Relaxed structures from a DFT study of the reaction chd* → cyclo[CH2CHCHCHCHCH]* + H* on Rh(111) precovered with 11.9 H per nm²

They can include metastable forms and reference structures, such as a clean host or a free molecule. Learned potentials proposed many of the starting structures, and made any amorphous part.

A slab (H12Rh64), relaxed in rev-vdW-DF2 with the first 32 atoms held:
76
Lattice="10.7803 0 0 -5.3901 9.336 0 0 0 25" pbc="T T F"
Rh 0 1.556 6
Rh 2.695 1.556 6
Rh 5.39 1.556 6
Rh 8.085 1.556 6
Rh -1.347 3.89 6
Rh 1.347 3.89 6
Rh 4.043 3.89 6
Rh 6.738 3.89 6
Rh -2.695 6.224 6
Rh 0 6.224 6
Rh 2.695 6.224 6
Rh 5.39 6.224 6
Rh -4.043 8.558 6
Rh -1.348 8.558 6
Rh 1.348 8.558 6
Rh 4.043 8.558 6
Rh 1.347 0.778 8.2
Rh 4.043 0.778 8.2
Rh 6.738 0.778 8.2
Rh 9.433 0.778 8.2
Rh 0 3.112 8.2
Rh 2.695 3.112 8.2
Rh 5.39 3.112 8.2
Rh 8.085 3.112 8.2
Rh -1.347 5.446 8.2
Rh 1.347 5.446 8.2
Rh 4.043 5.446 8.2
Rh 6.738 5.446 8.2
Rh -2.695 7.78 8.2
Rh 0 7.78 8.2
Rh 2.695 7.78 8.2
Rh 5.39 7.78 8.2
Rh 5.388 4.667 10.348
Rh 0 0.006 10.366
Rh 2.698 0.002 10.372
Rh 8.081 0.002 10.376
Rh -1.347 2.334 10.375
Rh 1.346 2.335 10.375
Rh 4.039 2.328 10.365
Rh 6.738 2.329 10.367
Rh -2.689 4.668 10.366
Rh 0 4.668 10.377
Rh 2.687 4.668 10.367
Rh -4.037 7.008 10.357
Rh -1.343 7.005 10.374
Rh 1.342 7.005 10.377
Rh 4.035 7.007 10.359
Rh -0.001 9.332 10.376
Rh 4.075 3.914 12.542
Rh 6.683 3.921 12.543
Rh 5.383 6.214 12.515
Rh -0.011 1.549 12.594
Rh 2.698 1.569 12.605
Rh 5.377 1.593 12.575
Rh 8.059 1.572 12.603
Rh -1.379 3.906 12.598
Rh 1.355 3.904 12.6
Rh -2.751 6.222 12.572
Rh -0.011 6.23 12.605
Rh 2.734 6.215 12.57
Rh -4.079 8.535 12.57
Rh 4.064 8.529 12.568
Rh -1.363 8.563 12.612
Rh 1.344 8.56 12.611
H 9.43 0.762 13.549
H 1.325 0.769 13.557
H 4.038 0.802 13.576
H 6.724 0.796 13.571
H -0.009 3.118 13.553
H 2.715 3.139 13.557
H 8.042 3.135 13.554
H -1.379 5.453 13.562
H 1.369 5.452 13.56
H -2.744 7.767 13.566
H -0.003 7.781 13.582
H 2.729 7.759 13.559
